Computed values

According to ωB97M-V/SMD//B3LYP-D4, the aqueous oxidation of the Si-Ge bond of Si(GeH3)3-GeH3 (a cluster model of SiGe) by H2O2 with F⁻ (3 further explicit waters, etchant at 1 mol/L, its parts already together, multistep oxidation) (remark: this method missed its lab check; ωB97M-V's barriers for Ge and SiGe are far above those from measured etch rates) has a Δ‡G at 25 °C (greatest increase from the reactants or any preceding local minimum) of 118.1 kJ/mol and a log₁₀(k_TST/s⁻¹) per bond (25 °C, [preassociated etchant] = 1 M) of -7.9. According to r²SCAN+rVV10 on rev-vdW-DF2 geometries, an ordered monolayer of the thiol C18H38S (R-SH → RS* + ½ H2, R = octadecyl) on uncoated θ-TaN(0001) whose outermost layer is Ta (5.38 molecules/nm², 2 per cell) (remark: not checked against measurements) has a surface work function prior to functionalisation of 5.24 eV. At the DFT (PBEsol) level, a single Ge adatom on Si(111), with one F on each top Si atom (remark: the same calculation in r2SCAN+rVV10 missed its lab check on barriers; the adatom is metastable, as it's lower once it enters or rearranges the surface; an idealized termination) shows an E_a for hopping along the fast-diffusion direction of 0.192 eV. At the optB88-vdW on rev-vdW-DF2 geometries level, an ordered monolayer of the carboxylic acid C7HF5O2 (R-COOH → RCOO* + ½ H2, R = pentafluorophenyl) on bare Ni(111) (3.21 molecules per nm², 2 per cell) (remark: not checked against measurements) shows a reaction energy per molecule relative to the uncoated surface and gas-phase molecules (negative = favorable) of -1.55 eV. At the LDA on r²SCAN+rVV10 geometries level, an isolated slab with 6 metal-atom layers built from bulk Fm-3m HfO₂ in the (100) orientation (2 H₂O(ads) per side per cell, cell area 25 Å²) (remark: not checked against measurements; the film left that phase as it relaxed, and what it became depends on the search) shows a slab energy in excess of the bulk crystal and free H₂O at 0 K, divided by the total area of both surfaces of -0.844 J/m² and an energy with respect to the bulk monoclinic (P21/c) phase and isolated H₂O at 0 K of -57.0 meV per cation. At the optB86b-vdW level, ZrSSe/SnS₂ heterobilayer (top/bottom) in AbC/AcB stacking, upper layer S-Zr-Se bottom to top (stacking sequence read from the bottom up, capital letters denote anions, lattice-matched by strain) (remark: not checked against measurements) shows an E_VBM − E_vac (top side) of -5.920 eV and an energy of the conduction band bottom with the top-side vacuum level set to zero of -5.504 eV. According to r²SCAN ΔSCF on r²SCAN+rVV10 geometries, an O atom (bonded to 2 Si and Ti of the surface) of reacted Mo(CO)6 (split into C6MoO5 (on Si and Ti) and O (on Si and Ti)) on clean C54-TiSi₂(001) slab (adsorbed at an areal density of 0.64/nm²) (remark: its lab check passed, but had no case like this; the thin slab distorts; the surface is metastable, as it has a lower form; other products may be lower) has an O 1s core-level binding energy (CLBE, Fermi-level reference, aligned to one measured peak) of 531.48 eV. At the ωB97M-V/SMD//B3LYP-D4 level, the first transition state in the aqueous cleavage of the Ge-O bond of Ge(GeH3)(OH)2-OGeH3 (a cluster model of germanium's native oxide) by acid hydrolysis with H3O⁺ (3 further explicit waters, etchant at 1 mol/L, associative path; at this point: Ge-O forms and H transfer) shows a Wiberg bond order between the central Ge and the leaving O of 0.65, an IAO net charge q(Ge) of the central atom of 1.31 e, an IAO charge on the leaving O of -0.84 e and a Wiberg bond order of the Ge–O bond being formed of 0.09. At the ωB97X-D3(BJ) level, the gas-phase reaction Ru(C2H5)Cp(CO)2 + Si(OH)2(OSiH3)2 → Ru(OSi(OH)(OSiH3)2)Cp(CO)2 + C2H6 (second reactant: a molecular model of a geminal silanol; surface modeled: silica) shows a Ru–C interatomic distance for the bond that reacts in the first reactant of 2.13 Å, a MBO of the reacting Ru–C bond in reactant 1 of 0.91, a Hirshfeld charge of Ru in the first reactant of 0.33 e, a length of the reacting H–O bond in the second reactant of 0.96 Å and a H–O Mayer bond order in the second reactant (reacting bond) of 0.93. According to r²SCAN+rVV10//rev-vdW-DF2, the reaction BH3* + Cl* → BH2* + HCl* on Ir(111) precovered with 7.8 Cl per nm² (1.03 nm² cell) (remark: the same calculation in rev-vdW-DF2 missed its lab check on clean surfaces' barriers; the layer rearranges into a higher form than its reference, and a lower one may exist; the search may have missed a lower arrangement of the layer; further bonds break past the saddle) has an E_act vs. separately adsorbed reactants of 1.02 eV. At the B3LYP-D4/C-PCM level, TS3 (aqueous Mo–O cleavage by HF₂⁻, MoO₂(OH)-OMoO₂OH cluster model of MoO₃) (4 further explicit waters, etchant at 1 mol/L, a path on which the metal first binds the new group; at this point: H transfer) shows a Mo(central)–O(leaving) bond length of 2.241 Å and a magnitude of the imaginary wavenumber of 699 cm⁻¹. At the TASK level, the carbon interstitial (C_i) in the vicinity of the Al₂O₃–4H-SiC(0001) interface (4.0 Å from interface 2 on the amorphous Al₂O₃ side, C face (0001̄) of 4H-SiC, q = +2: 1 Al + 2 O bonds, q = -4: 5 Al bonds) (remark: one site in one model; a metastable level in HSE06; not converged with the cell's size; the same calculation in HSE06 missed its lab check) shows a Fermi level above the 4H-SiC VBM at which charge states +2 and +1 have equal formation energy of 0.62 eV. According to r2SCAN meta-GGA, germanium on the silicon site in orthorhombic Si₂N₂O (No. 36) (total magnetic moment 0 μB for q = 0 and 1 μB for q = -1) (remark: one charge is never the lowest (negative U); from an extrapolated curve; such values missed their lab check) has an E(q = -1, R_eq of q = 0) − E(q = -1, R_eq of q = -1) of 1.83 eV and a Huang–Rhys factor in charge state -1, starting from the geometry of charge state 0 of 45. According to CCSD(T)//ωB97X-D3(BJ), the gas-phase dissociation Fe(C4H6)(CO) → Fe(C4H6) + CO (ligand: butadiene) (remark: not checked against measurements; some of this molecule's thresholds have a large triples correction) has a bond dissociation energy at 0 K of 1.78 eV. According to HSE06 ΔSCF on r²SCAN+rVV10 geometries, a C atom (bonded to O and Co; one of 2 alike) of intact adsorbed CoCp(CO)2 on bare Ge(100), with buckled dimers (p(2×2)) (coverage 0.78 per nm²) (remark: its lab check passed, but had no case like this; less sure, as electrons probably drifted into a level that the hole pulls down) has a BE(C 1s) relative to E_vac of the surface prior to adsorption (single-line experimental calibration) of 292.92 eV. According to optB88-vdW//rev-vdW-DF2, the dissociation step *SiH₂N(CH₃)₂ → *N(CH₃)₂ + *SiH₂ on the (110) facet of CoSi₂ terminated by both Co and Si (remark: the same calculation in rev-vdW-DF2 missed its lab check; the saddle has no imaginary mode on a rigid slab; the barrier may be too low, as DFT didn't follow the whole path) has a transition-state energy relative to the adsorbed reactant of 0.68 eV. According to HSE06 hybrid DFT, tin on the indium site neighboring lithium on the zinc site in monoclinic InGaZnO₄ (No. 10) (cation-ordered structure, In site coordinated by 6 O, average distance 2.19 Å, total magnetic moment 2 μB for q = +2 and 1 μB for q = +1) (remark: the pair isn't bound at some charges; one charge would lose its carrier to a band; such energies were too low in their lab check) has a vertical emission energy for recombination of a conduction band electron with the defect in charge state +2 of 1.88 eV and a vertical photoionisation energy for hole release from charge state +2 of 1.14 eV. According to r²SCAN+rVV10, lithium and tantalum co-doped zinc blende AlN, 8.33 at.% Li and 8.33 at.% Ta on the cation sublattice (zero external stress, random alloy modelled by one Al₄₀Li₄Ta₄N₄₈ SQS) (remark: not checked against measurements) has a lattice constant a of 4.417 Å. According to harmonic transition-state theory on optB88-vdW//rev-vdW-DF2, the surface reaction SiH₂I₂(ads) → SiH₂I(ads) + I(ads) on Co/Si-terminated CoSi(100) initially covered with PF₃ at 4.3 per nm² (slab cell with a surface area of 1.17 nm²) (remark: the same calculation in rev-vdW-DF2 missed its lab check on clean surfaces' barriers; only an estimate, as no saddle converged) has a base-10 logarithm of the forward reaction rate constant in s⁻¹ at 200 °C of -3.2, a base-10 logarithm of the forward reaction rate constant in s⁻¹ at 300 °C of -0.7, a base-10 logarithm of the forward reaction rate constant in s⁻¹ at 400 °C of 1.2, a log10 of the reverse reaction rate per site in s⁻¹ at unit coverages and 300 °C of -6.3 and a base-10 logarithm of the reaction probability per incident gas molecule at 300 °C, if not blocked by the layer of -8.9. At the r²SCAN+rVV10//rev-vdW-DF2 level, atomically adsorbed hydrogen on F-covered NbSi₂(101̄2) (Si-terminated, initial F coverage 7.8 per nm²) (slab cell with a surface area of 1.53 nm²) (remark: the same calculation in rev-vdW-DF2 missed its lab check on clean surfaces; the surface itself rearranges; the layer has a lower arrangement that the search missed) shows a formation energy relative to H₂(g) of -0.22 eV and a change in adsorption energy relative to the clean surface (positive = weaker binding) of 0.33 eV. According to r2SCAN meta-GGA, bromine trapped by the aluminum vacancy in tetragonal TiAl₃ (No. 139) (minimum-energy Al position, Br coordination: 4 Ti + 8 Al) (remark: not checked against measurements) has an interstitial Br–vacancy binding energy without zero-point correction (positive = attractive) of 5.22 eV and an interstitial Br–vacancy binding energy including zero-point energy (positive = attractive) of 5.22 eV. According to r2SCAN meta-GGA, an O atom (bonded to 1 In and 2 Ga; 2.66 Å from the defect) at an O vacancy holding one H (charge +1; as H on metal; the missing O was bonded to 2 In and 2 Ga; nearest metals Ga at 1.6 Å, In at 2.2 Å, In at 2.3 Å, Ga at 2.6 Å and Ga at 3.6 Å) in indium gallium oxide (amorphous, 1 In per 1 Ga) (remark: such values missed their lab check; a learned potential made the glass) has a NQCC C_Q for ¹⁷O of 5.72 MHz and an EFG asymmetry parameter η of 0.29. According to HSE06 hybrid DFT, an O vacancy near the interface of SiO2 on the polar faces of GaN (2.5 Å into the amorphous SiO2 from interface 1, the Ga face, (0001), of GaN against SiO2) (remark: one site in one model; the defect moves or rebonds away from this site; this method missed its lab check) has a Fermi level position above the GaN VBM where the stable charge state changes between +2 and 0 of 1.67 eV. At the DD-r²SCAN level, a gallium vacancy neighboring silicon on the arsenic site in ZB GaAs (total magnetic moment 1 μB for q = -1 and 0 μB for q = -2) (remark: one charge is never the lowest (negative U); such barriers missed their lab check, and real ones can be far lower) shows a classical activation energy for electron capture at charge -1, from the CC diagram of 0.85 eV, a nonradiative electron capture barrier in the Marcus approximation, charge state -1 before capture of 1.50 eV and a Marcus barrier for hole capture in charge state -2 of 0.32 eV. At the HSE06 on r²SCAN geometries level, an H on metal at an O vacancy holding one H (charge +1) in a-InGaZnO (In:Ga:Zn = 2:3:1) (remark: such values missed their lab check, which had only other elements; a learned potential made the glass; some sites include a lasting rearrangement of the glass) shows an unsigned quadrupolar coupling C_Q of the ²H nucleus, average of 24 sites of 0.067 MHz, a ²H nuclear quadrupole coupling constant C_Q (absolute value, minimum over 24 sites) of 0.026 MHz, a highest absolute value of C_Q(²H) across 24 sites of 0.102 MHz, a variability (1 SD) in the magnitude of the ²H QCC (C_Q) across 24 sites of 0.019 MHz, a ⟨abs(C_Q)⟩ of ²H over 3 sites bonded to 2 Ga of 0.076 MHz and a magnitude of the ²H quadrupole coupling constant C_Q (e²qQ/h), mean of 15 sites bonded to 1 In and 1 Ga of 0.073 MHz. According to r2SCAN meta-GGA, Pca2₁ Hf₀.₂₅Zr₀.₇₅O₂ with 6.25% Si on the cation sites (zero external stress, one Zr₂₃Hf₇Si₂O₆₄ SQS supercell, one domain, index 1 for the long axis and 3 for the polar axis, pointing along P relative to fluorite) (remark: not checked against measurements; a more distorted form of the stress-free polar phase is lower) has an elastic stiffness constant C44 of 77 GPa, an elastic stiffness constant C55 of 35 GPa and an elastic stiffness constant C66 of 87 GPa. According to PBEsol on r²SCAN geometries, an extra Sn atom in amorphous Ir45Ta55 (relaxed from the largest voids, mean over sites) (remark: not checked against measurements; a learned potential made the glass; other atoms move most in some hops) has an E_sol at the TS of the minimum-barrier hop (vs. bulk Sn) of 2.19 eV. According to DD-PBE0 on HSE06 geometries, manganese on the gallium site neighboring indium on the gallium site in alpha-GaN (charge +2, spin 1, about C1 symmetry, nucleus: Ga with 4 N at 1.92 to 2.04 Å, 3.19 Å from the atom with the most spin) (remark: the isotropic part lacks core polarization) has an isotropic hyperfine parameter a(⁶⁹Ga) of 25.3 MHz and a ⁶⁹Ga anisotropic hyperfine parameter b (A∥ = a + 2b) of 1.87 MHz. At the PBE0-D3(BJ)/SMD//B3LYP-D4 level, the aqueous Zr(OH)F₂-OZr(OH)₃ + HF₂⁻ reaction (Zr–O cleavage, ZrO₂ cluster model) (extra explicit waters: 3, etchant: 1 M, path: new group binds to the metal first) (remark: this method missed its lab check; the change with temperature is unreliable; the metal has fewer neighbors than in many solids, so may react far more easily than its film; the metal may hold too few waters; ωB97M-V's barriers on metals are below measured ones; forms with a further bridge, which can be much lower, were left out) shows a log10 of the Eyring rate constant per bond (s⁻¹) at 80 °C and 1 M etchant of 6.0. According to harmonic transition-state theory on RPBE//rev-vdW-DF2, H abstraction from adsorbed Mo((CH₃)₃CN)2(N(CH₃)₂)2, giving Mo(CH₃C(CH₂)(CH₃)N)((CH₃)₃CN)(N(CH₃)₂)2* and H*, on Mo(110) at a CO precoverage of 4.6 nm⁻² (slab cell with a surface area of 1.75 nm²) (remark: any barrier to entering the layer is left out; may be too fast, as any rise to the separated fragments isn't counted) has a base-10 logarithm of the reaction probability per incident gas molecule at 300 °C, if not blocked by the layer of -17.5. According to HSE06 on r²SCAN geometries, an O atom (bonded to 3 In; 2.68 Å from the defect) at interstitial H (charge -1; as a hydroxyl; nearest metals In at 2.5 Å, In at 2.6 Å, In at 2.6 Å, In at 2.8 Å and In at 2.9 Å) in indium zinc oxide (amorphous, 5 In per 1 Zn) (remark: such values missed their lab check; a learned potential made the glass; it may ionize in a larger cell; metals trap two of the electrons, and in HSE06 such forms are almost never as stable as charge +1) has a NQCC C_Q for ¹⁷O of 5.66 MHz. At the r2SCAN meta-GGA level, interstitial hydrogen neighboring arsenic on the silicon site in 4H-SiC (No. 186) (Si k-site, spin moment 1 μB at q = +1, 0 μB at q = 0, not the ground-state structure at q = +1 but a metastable one) (remark: one charge is never the lowest (negative U); such energies were too low in their lab check) shows a vertical emission energy for recombination of a conduction band electron with the defect in charge state +1 of 1.72 eV and a vertical photoionisation energy for hole release from charge state +1 of 0.88 eV.